Calculated properties

Crystal; Space group; Functional; Result
C₈H₆EuNO₈; P-1; HSE06; calculated minimum direct band gap 2.81 eV
Na5CrBr8; Cmmm; HSE06; calculated minimum direct band gap 3.39 eV
Ir₂InO₆; P2₁/m; HSE06; calculated minimum direct band gap 0.63 eV
ordered Mg₀.₅Cd₀.₅Se; P-4m2; HSE06; "calculated minimum direct band gap 2.49 eV; calculated band gap with SOC 2.36 eV; calculated smallest same-k valence-to-conduction gap with SOC 2.36 eV"
NiAlCrO4; P41; HSE06; calculated minimum direct band gap 3.98 eV
strontium amide; I4₁/amd; GW (G0W0 from r2SCAN); "calculated minimum direct band gap 5.37 eV; QP weight at the VBM 0.79; Z_CBM 0.86; calculated band gap with SOC 5.22 eV; calculated smallest same-k valence-to-conduction gap with SOC 5.35 eV"
C₃H₆N₈O; P2₁/c; HSE06; "calculated minimum direct band gap 4.35 eV; calculated band gap with SOC 4.35 eV"
CsAlF4; P-62m; HSE06; "calculated minimum direct band gap 9.38 eV; calculated band gap with SOC 9.32 eV"
CuSO₄·H₂O; P-1; HSE06; calculated minimum direct band gap 4.27 eV
LaSiP₃; P2₁/c; GW (G0W0 from r2SCAN); "calculated minimum direct band gap 1.56 eV; QP weight at the VBM 0.76; Z_CBM 0.78; calculated band gap with SOC 1.42 eV; calculated smallest same-k valence-to-conduction gap with SOC 1.56 eV"
Y₂CaF₈; Fmm2; r2SCAN; calculated minimum direct band gap 8.13 eV
IrPb₂Br₈; P-1; HSE06; calculated minimum direct band gap 0.74 eV